With r2SCAN+rVV10, we obtain for the reaction O-H* + Ta(NtBu)(NMe2)3 → O-Ta(NtBu)(NMe2)2* + HNMe2 (first ligand exchange) on hydroxylated α-Al2O3(0001) slab carrying 15.3 bridging OH groups per square nanometre (1.37 nm² supercell) (remark: other bonds change too) an E_HOMO (slab, vs. vacuum, after reaction, any gas product removed) of -5.05 eV, a slab LUMO energy relative to vacuum after the reaction step (any gaseous product removed) of -0.96 eV and a change in outward dipole moment per cell from the pre-reaction to the post-reaction surface (any gaseous product removed) of 0.01 e Å.